{"formula": "Na5Ca3Sb2O10", "sg": "#1", "xc": "r2SCAN+U", "remark": "without LO-TO splitting", "top zone-centre optical mode [1/cm]": 607}